Computed values

At the MS2 level, theta-aluminum oxide [C2/m] (remark: doubtful: it includes the strain energy of another functional's geometry) shows a formation energy of -3.2 eV/atom. Experimentally, Al2O3 (phase not stated) has a formation enthalpy of -1676 kJ/mol (298.15 K). According to SevenNet-l3i5 (machine-learned potential), a neutral Pd-site vacancy (V_Pd) in Sr2PdO3 [Immm] (under +3.6% of biaxial strain in the (001) plane, 30-atom cell, from the pure elements) has a formation energy of 1.3 eV. According to PBEsol, the (0 1 0) facet of gallium (Ga) [Cmce] (7.6 Å film) has a surface energy of 0.9 J/m2. Measurements on Ga (Cmce) find a mean surface energy of 0.77 J/m² (293 K). At the LDA level, neutral interstitial O (O_i) in ZrMoN2 [P-6m2] (32-atom cell, from the pure elements) (remark: doubtful: it includes the strain energy of another functional's geometry) shows a formation energy of -1.8 eV. According to PBEsol, CdSiCTe [R3m] (remark: without LO-TO splitting) has a highest zone-center phonon of 865 cm-1. According to PBE, MgScGaO4 [R3m] has a formation energy of -2.7 eV/atom. At the AM05 level, ZrNF [F-43m] shows a formation energy of -2.5 eV/atom. According to PBE, the (11-20) facet of ordered GaP0.4As0.6 [R3m] (6.0 Å film) has a mean distance to the nearest neighbour of 2.420 Å, a distance between the film's outermost nuclei of 4.573 Å and a shortest distance between two atoms of 2.345 Å. According to r2SCAN, SrRu2As2 [I4/mmm] has a formation energy of -0.8 eV/atom. At the PBEsol level, the (1 0 0) facet of WGeSi [I4mm] (4.9 Å film) shows a density of states within about 0.2 eV of the Fermi level of 0.479 states/eV per atom. According to WC, the (11-20) surface of Li2Mg4CoAu [R-3m] (4.5 Å film) has a density of states within about 0.2 eV of the Fermi level of 0.525 states/eV per atom. At the PBE level, Sc3Ga2N5 [I4/mmm] shows a hole mass (harmonic mean over directions) of 0.286 m_e.